amorphous InGaZnO4 of low density (4.75 g/cm³), O atom (bonded to 1 In and 2 Zn; 1.72 Å from the defect) at interstitial H (charge -1; as a hydroxyl; nearest metals Zn at 2.6 Å, In at 2.8 Å, In at 2.8 Å, Zn at 2.9 Å and Zn at 3.1 Å); LAK on r2SCAN geometries (remark: such values missed their lab check; a learned potential made the glass; it may ionize in a larger cell; metals trap two of the electrons, and in HSE06 such forms are almost never as stable as charge +1); quadrupole coupling C_Q of ¹⁷O: 2.98 MHz